Calculated properties

[r2SCAN+U] Pd₂FeNa₃O₆ (P1̄): mean electron effective mass = 4.30 m_e
[r2SCAN+U] Mn₃Na₂O₇ (P1̄): mean electron effective mass = 2.30 m_e
[r2SCAN+rVV10] Nb₂Tl₅S₄Cl₉ (Immm): mean electron effective mass = 2.10 m_e
[r2SCAN+rVV10] Cs3YBi2S6 (C2/m): mean electron effective mass = 0.59 m_e